First-principles data

SevenNet-l3i5 (machine-learned potential) predicts that RuCo2NiSi8 in P2/m, monoclinic has a lowest optical phonon at the zone centre (negative if imaginary) of 14.83 cm⁻¹.
revTPSS gives InSc3O6 in R3, rhombohedral (remark: doubtful: it includes the strain energy of another functional's geometry) a formation energy of -3.04 eV per atom.